Computed values

1. Ru substituting for Al at the (101)[010] symmetric tilt grain boundary in θ-CuAl2, substituting for Al 3.5 Å from the boundary plane, one solute atom per 0.92 nm²: DFT (r2SCAN) (remark: not checked against measurements; a lower structure of the clean boundary exists) segregation energy relative to a substitutional site in bulk CuAl₂ (negative = favorable segregation) -0.13 eV
2. S substituting for Al at the metastable form of the coincidence interface of Al-terminated θ-CuAl2(001) with N-terminated WC-type TaN(0001), substituting on the most compressed Al site, one solute atom per 1.08 nm², matched at 3:15 surface cells, rotated by 15°, TaN strained by 0.1% and -3.7%: DFT (r2SCAN) (remark: not checked against measurements; an idealized interface, with no sites tried inside the TaN; the clean interface may be only metastable; a lower structure may exist; the solute relaxes over 1 Å off that site) segregation energy relative to a substitutional site in bulk CuAl₂ (negative = favorable segregation) 0.86 eV